Simulation summary

ωB97M-V with measured sublimation enthalpies and rev-vdW-DF2's formation energy of the solid run on the reaction 4 IrF6(g) + 10 SiH4(g) → Ir4Si5(s) + 5 SiF4(g) + 18 H2(g) + 4 HF(g) (remark: this method missed its lab check) finished: ΔHr at 298 K = -63.37 eV
ωB97X-D3(BJ) run on gas-phase reaction SiH2Cl2 + PH3 → PH2SiHCl2 + H2 finished: d(Si–P) of the new bond in the first product = 2.22 Å, Si-P Mayer BO (bond formed, product 1) = 1.09, Si Hirshfeld charge (first product) = 0.29 e, H–H bond distance (new bond, second product) = 0.76 Å, Mayer BO (new H-H bond, product 2) = 1.00
r²SCAN+rVV10//rev-vdW-DF2 run on PtO(acac)(ads) → PtO(ads) + acac(ads) on Pt(111), acac: acetylacetonate (remark: this method puts whole depositions too far uphill) finished: reaction energy E_rxn, non-interacting separate adsorbates = 0.56 eV
HSE06 run on MgZn3Se4 (P-43m, no. 215), oxygen incorporated on the selenium sublattice (O_{Se}), chemically ordered alloy finished: only thermodynamically stable charge state = 0.00 e